Simulation summary

With r²SCAN+rVV10, we obtain for Y-W co-doped m-HfO2 (P21/c), 12.5 cat% Y and 6.25 cat% W (relaxed lattice parameters and positions (zero stress), one Hf26Y4W2O64 SQS, no configurational averaging) (remark: not checked against measurements) an average high-frequency dielectric constant ε_∞ of 4.67.
Calculations on t-phase Hf0.5Zr0.5O2 (space group P42/nmc) with 6.25 cation% Mg and 12.5 cation% Ta (relaxed lattice parameters and positions (zero stress), one Hf13Zr13Ta4Mg2O64 SQS, no configurational averaging) with DFT-HSE06 (remark: not checked against measurements; the tetragonal cell is distorted, and is tetragonal only on average) yield an average high-frequency dielectric constant ε_∞ of 4.57.
Calculations on P21/c Hf0.5Zr0.5O2 with 12.5% of the cations replaced by Eu, charge-balanced by O vacancies at 3.12% site concentration (relaxed lattice parameters and positions (zero stress), one Hf14Zr14Eu4O62 SQS, no configurational averaging) with DFT (LDA) (remark: not checked against measurements) yield an average high-frequency dielectric constant ε_∞ of 5.01.
With DFT (LDA), we obtain for P21/c HfO2 with 6.25% of the cations replaced by Li, charge-balanced by O vacancies at 4.69% site concentration (relaxed lattice parameters and positions (zero stress), one Hf30Li2O61 SQS, no configurational averaging) (remark: not checked against measurements) an average high-frequency dielectric constant ε_∞ of 4.78.
With DFT (LDA), we obtain for Al–Gd co-doped polar o-phase Hf0.5Zr0.5O2 (Pca2_1) with Al on 3.12% and Gd on 3.12% of cation sites, compensated by vacancies on 1.56% of O sites (relaxed lattice parameters and positions (zero stress), one Hf15Zr15AlGdO63 SQS, no configurational averaging) (remark: not checked against measurements) an average high-frequency dielectric constant ε_∞ of 5.22.
Calculations on P21/c ZrO2 with 12.5% of the cations replaced by Eu, charge-balanced by O vacancies at 3.12% site concentration (relaxed lattice parameters and positions (zero stress), one Zr28Eu4O62 SQS, no configurational averaging) with DFT-PBEsol (remark: not checked against measurements) yield an average high-frequency dielectric constant ε_∞ of 5.15.
Calculations on Ba-Mo co-doped m-ZrO2 (P21/c), 3.12 cat% Ba and 3.12 cat% Mo (relaxed lattice parameters and positions (zero stress), one Zr30BaMoO64 SQS, no configurational averaging) with DFT-r2SCAN (remark: not checked against measurements) yield an average high-frequency dielectric constant ε_∞ of 4.99.
Calculations on P21/c Hf0.5Zr0.5O2 with 6.25% of the cations replaced by K, charge-balanced by O vacancies at 4.69% site concentration (relaxed lattice parameters and positions (zero stress), one Hf15Zr15K2O61 SQS, no configurational averaging) with DFT-r2SCAN (remark: not checked against measurements) yield an average high-frequency dielectric constant ε_∞ of 4.53.
Calculations on P21/c ZrO2 with 18.8% of the cations replaced by Pr, charge-balanced by O vacancies at 4.69% site concentration (relaxed lattice parameters and positions (zero stress), one Zr26Pr6O61 SQS, no configurational averaging) with DFT-r2SCAN (remark: not checked against measurements) yield an average high-frequency dielectric constant ε_∞ of 4.67.
Calculations on S-substituted polar orthorhombic Hf0.5Zr0.5O2 (Pca2_1) with S on 1.56% of the anion sites (relaxed lattice parameters and positions (zero stress), one Hf16Zr16O63S SQS, no configurational averaging) with DFT-PBEsol (remark: not checked against measurements) yield an average high-frequency dielectric constant ε_∞ of 5.45.
Calculations on t-phase ZrO2 (space group P42/nmc) with 3.12 cation% Si and 3.12 cation% Ti (relaxed lattice parameters and positions (zero stress), one Zr30SiTiO64 SQS, no configurational averaging) with DFT-r2SCAN (remark: not checked against measurements) yield an average high-frequency dielectric constant ε_∞ of 5.04.
Calculations on P21/c ZrO2 with 12.5% of the cations replaced by Tb, charge-balanced by O vacancies at 3.12% site concentration (relaxed lattice parameters and positions (zero stress), one Zr28Tb4O62 SQS, no configurational averaging) with DFT-PBEsol (remark: not checked against measurements) yield an average high-frequency dielectric constant ε_∞ of 5.13.